Calculated properties

HfZrO<sub>4</sub> in P-1, substitutional cerium impurity at the zirconium site, an ordered alloy by HSE06 -> nearest-neighbor Ce-O distance (charge state 0) 2.12 Å, off-center displacement of Ce (charge state 0) 0.05 Å, nearest-neighbor Ce-O distance (charge state -1) 2.23 Å, off-center displacement of Ce (charge state -1) 0.09 Å